DFT results

Ca2OS in R-3m | HSEsol | theoretical band gap 3.19 eV
ilmenite-type zinc metatitanate, -1.2% biaxial strain in the (0001) plane | PET-OMat-S (machine-learned potential) | energy relative to the unstrained cell 3.612 meV/atom | mean in-plane stress, positive in tension -4.564 GPa
foordite tin niobate, -1.5% biaxial strain in the (001) plane | CHGNet 0.3.0 (machine-learned potential) | energy relative to the unstrained cell 2.363 meV/atom | mean in-plane stress, positive in tension -1.809 GPa
r-boron nitride, +0.75% biaxial strain in the (0001) plane | r2SCAN+rVV10 | lattice constant a 2.521 Å | lattice constant c 9.685 Å | density 2.320 g/cm³ | mean distance to the nearest neighbour 1.455 Å | shortest distance from B to its first shell of neighbours 1.455 Å | longest distance from B to its first shell of neighbours 1.455 Å [experiment: unstrained BN (r-BN, R3m): a = 2.504, c = 10.01 Å; unstrained BN (rhombohedral, R3m): density 2.25 g/cm³]
orthorhombic copper metagermanate, -1.5% uniaxial strain along [010], other dimensions held | LDA+U (remark: not the ground state) | largest spin moment on one atom 0.726 μB
RuPbTeO6 in #149 | r2SCAN meta-GGA | energy of formation -1.19 eV per atom
Zr4InN2S in P-6m2 | GGA-PBEsol | energy of formation -1.53 eV per atom
Ag2MgGeSe4 in #82 | PET-MAD-S 1.6 (machine-learned potential) (remark: without LO-TO splitting) | top optical phonon 283 cm⁻¹
Ga2AgPdLa in #119 | HSE06 hybrid DFT (remark: doubtful: it relaxed to a cell whose proportions differ from the given one's by over 8%) | lowest optical phonon at the zone centre (negative if imaginary) 20.71 cm⁻¹
Mn2GeS4 in #121, on the lattice of Mn2GeSe4 | SevenNet-l3i5 (machine-learned potential) (remark: doubtful: it relaxed to a cell whose proportions differ from the given one's by over 8%) | lowest optical phonon at the zone centre (negative if imaginary) 91.91 cm⁻¹
AgBa2N in #160 | AK13 | mean electron mass 0.41 electron masses
YSbO3 in #160 | SCAN+rVV10 (remark: doubtful) | hole mass (harmonic mean over directions) 2.110 m_e
ordered Sn0.25Ge0.375Si0.375 in #160 | SevenNet-0 (machine-learned potential) | bulk modulus 53 GPa
Rh3K3TeSe5 in #8 | GGA-PBEsol | volume 23.1 Å³ per atom
Ca2MgSbAs in Cmc21 | GGA-PBEsol | transverse speed of sound in a polycrystal 2.755 km/s | elastic Debye temperature 305.3 K
TiHfN2O in #107, +0.8% biaxial strain in the (110) plane | HSE12 | theoretical smallest direct gap 2.857 eV
ordered Sn0.5Si1.5GeN4 in #6 | GGA-PBEsol (remark: doubtful) | hole mass (harmonic mean over directions) 1.558 m_e
wurtzite magnesium telluride, +4.5% shear strain between [11-20] and [1-100] | GGA-PBEsol | static permittivity 8.0 [experiment: unstrained MgTe (β, wurtzite, P63mc): static permittivity 6.1]
ordered Sc0.5In0.5N in #129, -0.75% biaxial strain in the (001) plane | GGA-PBEsol | volume 11.7 Å³ per atom
SrAu4As2 in #166 | r2SCAN+SOC | energy of formation -0.34 eV per atom
NbTiY2Ge2 in #115 | r2SCAN+D3(BJ) | volume 20.7 Å³ per atom
PbCaSr2Te4 in #10 | GGA-PBEsol (remark: doubtful) | mean electron mass 0.38 electron masses
WPt2SSe5 in P3m1 | DFT-LDA (remark: doubtful: it includes the strain energy of another functional's geometry) | energy of formation -0.33 eV per atom
In2Sc2Y3N7 in #139 | GGA-PBEsol (remark: without LO-TO splitting) | top optical phonon 645 cm⁻¹